DFT results

| Formula | Symmetry | Method | Result |
|---|---|---|---|
| Nd3InC | #221 | DFT-r2SCAN | states at the Fermi level 0.30 per eV per atom |
| Pd3AuIn | #63 | DFT-r2SCAN | electrons per atom (filled shells, In 5p) 2.0; band centre from the Fermi level (filled shells, In 5p) -3.70 eV |
| ZrTiBi | I4/mmm | DFT-r2SCAN | largest spin moment within a sphere 0.85 μB; best other order less best altermagnet -13 meV per magnetic atom |
| Mn2MoAl | Fm-3m | DFT-r2SCAN | site moments (Mn) 3.39 μB; site moments (Mo) -1.13 μB; site moments (Al) -0.06 μB |